Calculations on Br4 I2 Pb1 Th1 (space group Cc) with revM06 (remark: doubtful: it includes the strain energy of another functional's geometry) yield a mixing energy relative to ThPbI6 and ThPbBr6 in the P-31c structure of 2.423 meV atom⁻¹.